Task: estimate the DFT (PBEsol) result for PdCoNiAuIn6 [Pm, No. 6] (+3% biaxial strain in the (001) plane, other dimensions held) (remark: doubtful).
Answer: ΔE vs. the undeformed cell 23.54 meV per atom

Task: estimate the MACE-MPA-0 (machine-learned potential) result for the hafnium nickel germanide HfNi6Ge6 [P6/mmm, No. 191] (-0.75% biaxial strain in the (0001) plane).
Answer: ΔE vs. the undeformed cell 1.421 meV per atom and mean in-plane stress σ∥ (positive = tensile) -2.249 GPa

Task: estimate the PET-OMAD-S (machine-learned potential) result for the copper titanium antimonide CuTi2Sb3 [P-4m2, No. 115] (+5.4% shear strain between [100] and [001]).
Answer: ΔE vs. the undeformed cell 8.312 meV per atom and stress in shear 2.496 GPa

Task: estimate the EAM (force field) result for CuCo2Al3 intermetallic [I4/mmm, No. 139] (+4.5% shear strain between [100] and [001]).
Answer: ΔE vs. the undeformed cell 5.507 meV per atom and stress in shear 2.973 GPa

Q: What does SevenNet-0 (machine-learned potential) give for ZrSnSi2O8 [I-4] (-3% biaxial strain in the (001) plane)?
A: The ΔE vs. the undeformed cell is 23.07 meV per atom and the mean in-plane stress σ∥ (positive = tensile) is -12.20 GPa.

Q: What does MACE-MPA-0 (machine-learned potential) give for Lu2RhCuGe4 [Amm2] (-1% uniaxial strain along [010])?
A: The ΔE vs. the undeformed cell is 0.119 meV per atom and the axial stress under uniaxial loading (tensile positive) is -0.221 GPa.

Q: What does DFT (PBEsol) give for Pt3O4 [Pm-3n] (-1% uniaxial strain along [001])?
A: The ΔE vs. the undeformed cell is 0.849 meV per atom and the axial stress under uniaxial loading (tensile positive) is -2.064 GPa.

Q: What does PET-OMAD-S (machine-learned potential) give for mu-Nb7Co6 (+2% uniaxial strain along [1-100], other dimensions held)?
A: The ΔE vs. the undeformed cell is 5.011 meV per atom and the axial stress under uniaxial loading (tensile positive) is 5.732 GPa.

Task: estimate the PET-OMat-S (machine-learned potential) result for the titanium oxide Ti4O5 [I4/m, No. 87] (+1% biaxial strain in the (100) plane).
Answer: ΔE vs. the undeformed cell 2.125 meV per atom and mean in-plane stress σ∥ (positive = tensile) 3.503 GPa

Q: What does EAM (force field) give for FePtNi4 intermetallic [C2/m, No. 12] (+3.6% shear strain between [001] and [010])?
A: The ΔE vs. the undeformed cell is 4.996 meV per atom and the stress in shear is 3.925 GPa.

Task: estimate the MACE-MPA-0 (machine-learned potential) result for YTiPt6 intermetallic [P4/mmm, No. 123] (+1.12% shear strain between [110] and [001]).
Answer: ΔE vs. the undeformed cell 0.658 meV per atom and stress in shear 1.137 GPa

Task: estimate the DFT (PBEsol) result for Na2SiMoN4 [I-4] (+1.5% biaxial strain in the (001) plane).
Answer: ΔE vs. the undeformed cell 2.013 meV per atom and mean in-plane stress σ∥ (positive = tensile) 1.577 GPa

Q: What does PET-OMat-S (machine-learned potential) give for Cs3SO4H [P-43m, No. 215] (+2% uniaxial strain along [111], other dimensions held)?
A: The ΔE vs. the undeformed cell is 1.043 meV per atom and the axial stress under uniaxial loading (tensile positive) is 0.635 GPa.

Q: What does PET-MAD-S 1.6 (machine-learned potential) give for the zinc aluminum tin nitride ZnAl2SnN4 [Pm, No. 6] (-1% biaxial strain in the (001) plane)?
A: The ΔE vs. the undeformed cell is 2.662 meV per atom and the mean in-plane stress σ∥ (positive = tensile) is -3.611 GPa.

Q: What does MACE-MPA-0 (machine-learned potential) give for TiNbMo5 intermetallic [Fmm2, No. 42] (+0.5% uniaxial strain along [010])?
A: The ΔE vs. the undeformed cell is 0.266 meV per atom and the axial stress under uniaxial loading (tensile positive) is 1.055 GPa.

Task: estimate the GFN1-xTB (tight binding) result for the molybdenum cobalt silicide MoCo3Si4 [R3, No. 146] (+0.5% biaxial strain in the (0001) plane).
Answer: ΔE vs. the undeformed cell 0.254 meV per atom and mean in-plane stress σ∥ (positive = tensile) 0.764 GPa

Task: estimate the PET-OMat-S+D3(BJ) (machine-learned potential) result for beta-moly disilicide (+1.6% biaxial strain in the (10-10) plane, other dimensions held).
Answer: ΔE vs. the undeformed cell 11.18 meV per atom and mean in-plane stress σ∥ (positive = tensile) 8.130 GPa

Task: estimate the DFT (PBEsol) result for B1 indium mononitride (-2.4% biaxial strain in the (001) plane, other dimensions held).
Answer: ΔE vs. the undeformed cell 20.92 meV per atom and mean in-plane stress σ∥ (positive = tensile) -11.61 GPa

Q: What does PET-MAD-S 1.6+D3(BJ) (machine-learned potential) give for Al3B2Sb5 [I-4m2, No. 119] (-3% biaxial strain in the (001) plane)?
A: The ΔE vs. the undeformed cell is 16.18 meV per atom and the mean in-plane stress σ∥ (positive = tensile) is -3.651 GPa.

Q: What does DFT (PBEsol) give for Rh3Co13 [Cmm2] (+2% biaxial strain in the (010) plane, other dimensions held) (remark: doubtful)?
A: The ΔE vs. the undeformed cell is 14.61 meV per atom.

Task: estimate the PET-MAD-S 1.6 (machine-learned potential) result for Au2NiSn intermetallic [R3m, No. 160] (+5.4% shear strain between [1-100] and [0001]).
Answer: ΔE vs. the undeformed cell 2.226 meV per atom and stress in shear 0.714 GPa

Q: What does PET-MAD-S 1.6 (machine-learned potential) give for the chromium vanadium phosphide CrV3P4 [Pm, No. 6] (+2% biaxial strain in the (001) plane)?
A: The ΔE vs. the undeformed cell is 8.736 meV per atom and the mean in-plane stress σ∥ (positive = tensile) is 5.185 GPa.

Task: estimate the DFT (LDA) result for antiperovskite Ca3SnO [Pm-3m, No. 221] (-1.5% uniaxial strain along [111]).
Answer: ΔE vs. the undeformed cell 2.101 meV per atom and axial stress under uniaxial loading (tensile positive) -2.045 GPa

Task: estimate the PET-OMAD-S (machine-learned potential) result for Ti2NbCo8Al intermetallic [Fmmm, No. 69] (+1% biaxial strain in the (001) plane).
Answer: ΔE vs. the undeformed cell 2.246 meV per atom and mean in-plane stress σ∥ (positive = tensile) 3.089 GPa